Computed values

| formula | space group | system | functional | change in volume [%] |
|---|---|---|---|---|
| As1 B2 P1 | P4̄m2 | at 4 GPa | DFT (r2SCAN) | -2.413 |
| wurtzite SiGe | P63mc | at 1 GPa | hybrid DFT (HSE06) | -1.137 |